Crystal & System & Functional & Remark & avg. bond length (cation layer no. 1 from the surface, top/bottom avg.) [Å] & avg. bond length (cation layer no. 2 from the surface, top/bottom avg.) [Å] & avg. bond length (cation layer no. 3 from the surface, top/bottom avg.) [Å] & avg. bond length (cation layer no. 4 from the surface, top/bottom avg.) [Å] & avg. bond length (cation layer no. 5 from the surface, top/bottom avg.) [Å] \\
\hline
C2/m β-Ga$_{2}$O$_{3}$ as a free-standing (010) film of 10 cation layers & indexed in a 12.2 × 3.0 × 5.8 Å basis, double-sided NH$_{3}$ adsorption, 3 per side per 69 Å² cell & r²SCAN+rVV10 & not checked against measurements & 1.898 & 1.927 & 1.925 & 1.931 & 1.929 \\